Computed values

crystal  case  theory  remark  stable charge with the Fermi level at the VBM of 4H-SiC [e]  stable charge with the Fermi level at the CBM of 4H-SiC [e]
interstitial C near the interface of nitrided SiO<sub>2</sub> on 4H-SiC(11-20)  4H-SiC side of interface 2, 0.9 Å deep, C_1Si_2 in the +2 state, Si_4 in the -2 state  HISS  one site in one model; shallow levels aren't counted; the defect moves or rebonds away from this site  1  -2